monoclinic SnTe5 (P2/m), (100) facet, 21.9 Å film by PBEsol => density of states within about 0.2 eV of the Fermi level 0.599 states/eV per atom
Zn6Ag3Au2, slab model of the (001) surface, about 10 Å thick (on the ordered crystal's own axes), with Cu for the outermost Au by HSE06 (remark: doubtful) => density of states within about 0.2 eV of the Fermi level 0.271 states/eV per atom
triclinic IrRu5Nb4 (P-1), (001) facet, 12.2 Å film by PBEsol => density of states within about 0.2 eV of the Fermi level 0.869 states/eV per atom
Ti3Ir2NiGa3 (P-62m), (10-10) surface, 6.1 Å film by HSE06 => density of states within about 0.2 eV of the Fermi level 0.717 states/eV per atom
monoclinic Al3Mn2Si2 (Cm), (010) facet, 7.5 Å film by r²SCAN (remark: doubtful) => density of states within about 0.2 eV of the Fermi level 0.311 states/eV per atom, spin polarisation near the Fermi level -17.75 %, largest spin moment on one atom 3.570 μB
CrMo2CN2 (P-6m2), (11-20) surface, 7.0 Å film by BLYP => density of states within about 0.2 eV of the Fermi level 0.495 states/eV per atom
orthorhombic TiZr2N (Immm), (100) facet, 6.6 Å film by HSE06 => density of states within about 0.2 eV of the Fermi level 0.694 states/eV per atom
NaCl-type plutonium antimonide, (001) facet, 6.1 Å film by PBEsol+SOC => density of states within about 0.2 eV of the Fermi level 3.670 states/eV per atom, largest spin moment on one atom 4.716 μB, largest orbital moment on one atom, in size 2.994 μB